With r2SCAN+rVV10, we obtain for a surface Zr atom (bonded to 6 O, and to N of the adsorbate; 1.9 Å below the adsorbate-free surface's top heavy atom) beside the adsorbed product of the step O-H* + Hf(NEtMe)4 → O-Hf(NEtMe)3* + HNEtMe on ZrO2(-111) (monoclinic, hydroxylated, 2.3 terminal OH + 2.3 bridging OH + 2.3 H2O per nm²) (0.75 nm⁻² coverage) (remark: the product may have lower forms) a min. Zr-O bond distance of 2.07 Å, a maximum Zr–O bond length of 2.24 Å and a length of the Zr-N bond to the adsorbed species of 2.45 Å.